* Cr<sub>2</sub>TcRu<sub>3</sub>Ge<sub>2</sub> (space group Pmmm, #47): DFT (PBEsol) maximum local magnetic moment 2.01 μ_B, μ<sub>0M</sub> 0.14 T, abs((N_↑ − N_↓)/(N_↑ + N_↓)) at E<sub>F</sub> 66 %, energy of the lowest non-ferromagnetic order relative to the ferromagnetic state -17 meV per magnetic atom
* LiCo<sub>3</sub>O<sub>6</sub> (space group C2/m, #12): r2SCAN+U maximum local magnetic moment 1.04 μ_B, μ<sub>0M</sub> 0.00 T, energy of the lowest non-ferromagnetic order relative to the ferromagnetic state -19 meV per magnetic atom
* Ti<sub>3</sub>Ge (space group I-4, #82): DFT (r2SCAN) (remark: the magnetic order is undecided) maximum local magnetic moment 0.39 μ_B, μ<sub>0M</sub> 0.00 T, abs((N_↑ − N_↓)/(N_↑ + N_↓)) at E<sub>F</sub> 0.0 %, energy of the lowest non-ferromagnetic order relative to the ferromagnetic state -3 meV per magnetic atom
* ScMn<sub>4</sub>Al<sub>8</sub> (space group I4/mmm, #139): DFT (r2SCAN) maximum local magnetic moment 2.60 μ_B, μ<sub>0M</sub> 0.00 T, abs((N_↑ − N_↓)/(N_↑ + N_↓)) at E<sub>F</sub> 0.0 %, energy of the lowest non-ferromagnetic order relative to the ferromagnetic state -22 meV per magnetic atom
* Sr<sub>2</sub>MnIrSi<sub>2</sub> (space group P-4m2, #115): DFT (r2SCAN) (remark: the magnetic order is undecided) maximum local magnetic moment 3.00 μ_B, μ<sub>0M</sub> 0.22 T, abs((N_↑ − N_↓)/(N_↑ + N_↓)) at E<sub>F</sub> 4 %, energy of the lowest non-ferromagnetic order relative to the ferromagnetic state 1 meV per magnetic atom
* PaPt<sub>6</sub>B<sub>2</sub> (space group R-3m, #166): DFT (r2SCAN) (remark: the magnetic order is undecided) maximum local magnetic moment 0.68 μ_B, μ<sub>0M</sub> 0.08 T, abs((N_↑ − N_↓)/(N_↑ + N_↓)) at E<sub>F</sub> 48 %, energy of the lowest non-ferromagnetic order relative to the ferromagnetic state -3 meV per magnetic atom
* PrYThAl<sub>4</sub> (space group Imm2, #44): DFT (r2SCAN) (remark: 4f moments left out) maximum local magnetic moment 0.15 μ_B, μ<sub>0M</sub> 0.06 T, abs((N_↑ − N_↓)/(N_↑ + N_↓)) at E<sub>F</sub> 38 %, energy of the lowest non-ferromagnetic order relative to the ferromagnetic state 20 meV per magnetic atom
* Sc3PbH (space group Pm-3m): r2SCAN+rVV10 maximum local magnetic moment 0.49 μ_B, μ<sub>0M</sub> 0.42 T, abs((N_↑ − N_↓)/(N_↑ + N_↓)) at E<sub>F</sub> 38 %, energy of the lowest non-ferromagnetic order relative to the ferromagnetic state 40 meV per magnetic atom